DFT results

Q: What does r2SCAN+U give for CaFe₂(P₂O₇)₂ (P-1)?
A: The Ca a-axis RMS displacement at 298 K is 0.143 angstrom, the square root of the b-axis mean-square displacement of Ca at 298 K is 0.089 angstrom, the 298 K rms displacement ⟨u_c²⟩^(1/2) of calcium atoms is 0.118 angstrom, the Fe a-axis RMS displacement at 298 K is 0.073 angstrom, the square root of the b-axis mean-square displacement of Fe at 298 K is 0.073 angstrom and the 298 K rms displacement ⟨u_c²⟩^(1/2) of iron atoms is 0.076 angstrom.

Q: What does r²SCAN give for Pr3WO6Cl3 (P63/m) (at 300 K)?
A: The median mean free path (MFP) of heat-conducting phonons is 28 nm, the median speed of heat-carrying phonons is 2.7 km/s and the median lifetime of heat-carrying phonons is 11 ps.

Q: What does r²SCAN give for Pb2CdTeO6 (C2/c)?
A: The Pb a-axis RMS displacement at 298 K is 0.106 angstrom, the square root of the b-axis mean-square displacement of Pb at 298 K is 0.099 angstrom, the 298 K rms displacement ⟨u_c²⟩^(1/2) of lead atoms is 0.099 angstrom, the Cd a-axis RMS displacement at 298 K is 0.087 angstrom, the square root of the b-axis mean-square displacement of Cd at 298 K is 0.097 angstrom and the 298 K rms displacement ⟨u_c²⟩^(1/2) of cadmium atoms is 0.081 angstrom.

Q: What does r2SCAN+U give for NaNi(SO4)F·2H2O (P21/m)?
A: The H–O nearest-neighbor distance is 0.98 angstrom, the S–O nearest-neighbor distance is 1.46 angstrom, the Ni–F nearest-neighbor distance is 1.98 angstrom and the Na–F nearest-neighbor distance is 2.22 angstrom.

Task: estimate the r2SCAN + SOC result for electron carriers in beta-BiTaO₄.
Answer: S (300 K, doping 1e+18 cm⁻³) -638 μV K⁻¹, S (300 K, doping 1e+19 cm⁻³) -441 μV K⁻¹, S (300 K, doping 1e+20 cm⁻³) -249 μV K⁻¹ and S (300 K, doping 1e+21 cm⁻³) -85 μV K⁻¹

Q: What does r2SCAN+rVV10 give for HoSI (Pmmn) (absolute temperature 600 K)?
A: The median mean free path (MFP) of heat-conducting phonons is 4.6 nm, the median speed of heat-carrying phonons is 1.6 km/s and the median lifetime of heat-carrying phonons is 3.3 ps.

Q: What does HSE06 give for the Zr 3d5/2 core level of Zr₃Zn₃N (Fd-3m)?
A: The XPS binding energy referenced to EF is 177.90 eV.

Q: What does r2SCAN + SOC give for mobile holes (h⁺) in BaSnS₂ (P2₁/c)?
A: The S (600 K, doping 1e+18 cm⁻³) is 603 μV K⁻¹, the S (600 K, doping 1e+19 cm⁻³) is 406 μV K⁻¹, the S (600 K, doping 1e+20 cm⁻³) is 224 μV K⁻¹ and the S (600 K, doping 1e+21 cm⁻³) is 85 μV K⁻¹.